Simulation summary

PBEsol run on polar o-ZrO2 co-doped on the cation sublattice with Sr (3.12%) and Mo (3.12%), stress-free, one Zr30SrMoO64 SQS, monodomain, 1 = long axis, 3 = polarization direction with fluorite as the nonpolar reference (remark: not checked against measurements) finished: piezoelectric tensor component e33 = -1.81 C/m2, piezoelectric tensor component e31 = -2.34 C/m2, piezoelectric tensor component e32 = -2.01 C/m2, piezoelectric tensor component e15 = -0.31 C/m2, piezoelectric tensor component e24 = 0.85 C/m2
PBEsol run on wurtzite AlN with Sc on 33.3% of the cation sites, (0001) film at +3% biaxial strain, one quasi-random Al32Sc16N48 cell, single domain (remark: not checked against measurements; functionals disagree widely) finished: piezoelectric tensor component e33 = 4.19 C/m2